Computed values

## substitutional Mg on Ge or Si sites at the Si₀.₅Ge₀.₅/Si(001) interface, 1.69×10¹⁴ per cm²
r²SCAN results
remark: the alloy is an ordered stand-in
dopant energy on the Si lattice site in the second Si₀.₅Ge₀.₅ atomic layer from the interface, relative to the primary interface site: 0.00 eV
ΔE (substituting for Ge in bulk Si₀.₅Ge₀.₅, relative to the main interface site): 0.06 eV
ΔE (substituting for Si in bulk Si₀.₅Ge₀.₅, relative to the main interface site): -0.06 eV

## P_(Ge,Si) at the NiSi₀.₅Ge₀.₅(010)/Si₀.₅Ge₀.₅(001) interface, 1.62×10¹⁴ per cm²
r²SCAN results
remark: an idealized interface; this method failed its lab check
ΔE (substituting for Si in bulk Si₀.₅Ge₀.₅, relative to the main interface site): 1.16 eV
ΔE (substituting for Ge in bulk Si₀.₅Ge₀.₅, relative to the main interface site): 1.07 eV
dopant energy when replacing germanium in the seventh atomic layer on the Si₀.₅Ge₀.₅ side, referenced to the principal interface site: 0.96 eV
energy on the Si site in the third Si₀.₅Ge₀.₅ atomic layer relative to the main interface site: 0.57 eV
dopant energy on the Si lattice site in the second Si₀.₅Ge₀.₅ atomic layer from the interface, relative to the primary interface site: 0.44 eV
E(Ge site, 1st atomic layer of Si₀.₅Ge₀.₅) − E(main interface site): 0.45 eV

## Y_Ti substitutional defect at the Si₀.₅Ge₀.₅(001)/C49-TiSi₂(010) interface, 1.62×10¹⁴ per cm²
r²SCAN results
remark: an idealized interface; this method failed its lab check
interstitial energy in the Si₀.₅Ge₀.₅ interior with respect to the main interface site: 4.23 eV
E(X_Ti, second atomic layer, C49-TiSi₂) − E(main interface site): 0.00 eV
−E_seg for a dopant on the Ti site in bulk C49-TiSi₂, with E_seg = E(main interface site) − E(bulk): 1.57 eV

## Sn in place of Ge or Si at the interface of Si on Si0.75Ge0.25(001), 1.66×10¹⁴ per cm²
r²SCAN results
remark: the alloy is an ordered stand-in
energy difference ΔE (substitutional site in the 2nd Si atomic plane minus main interfacial site): 0.00 eV
energy difference ΔE for Si-site substitution in bulk-like Si, measured from the main interface site: 0.02 eV